Q: What does vdW-DF-cx give for rhombohedral Pd4Cu3 [R3, rhombohedral]?
A: The electronic density of states near the Fermi level (within about 0.2 eV) is 0.849 states/eV per atom.